First-principles data

* Mn2HfZr2S8 [C2/m]: hybrid DFT (HSE06) max. atomic spin moment m_s 4.497 μ_B, ΔE_mix vs. C2/m Mn2Zr3S8 and C2/m Mn2Hf3S8 -1.984 meV per atom
* lead aluminum bismuth oxide (Pb2AlBiO6) [Fm-3m, #225]: DFT (r2SCAN) volume 12.8 A^3/atom